Computed values

CaFe₂PAs(100) in I4mm, 3.9 Å thick | LDA (remark: doubtful: it includes the strain energy of another functional's geometry) | specific surface energy: 1.81 J/m2
Ge₄SiC₃(112̄0) in P3m1, 8.4 Å thick | PW91 (remark: doubtful: it includes the strain energy of another functional's geometry) | specific surface energy: 0.75 J/m2
Ag₂BrI(112̄0) in R3m, 8.9 Å thick | TPSS (remark: doubtful: it includes the strain energy of another functional's geometry) | specific surface energy: 0.00 J/m2
α-PbO2-type GeO₂(001), 7.3 Å thick | SevenNet-0 (machine-learned potential) | specific surface energy: 1.08 J/m2
orthorhombic MgSiN2 in Pna21, (010) surface, 6.5 Å film | PET-OMat-S (machine-learned potential) | specific surface energy: 1.93 J/m2
rock-salt KCl in Fm-3m, (110) surface, 20.3 Å film | r2SCAN | specific surface energy: 0.30 J/m2; vs lab value: KCl (Fm-3m): mean surface energy 0.11 J/m² (298 K)
Ti2CuAl in Pmmm, (110) surface, 4.6 Å film | PBEsol | specific surface energy: 1.91 J/m2
Ta2VC3 in I4/mmm, (110) surface, 6.5 Å film | PBE (remark: doubtful: it includes the strain energy of another functional's geometry) | specific surface energy: 1.43 J/m2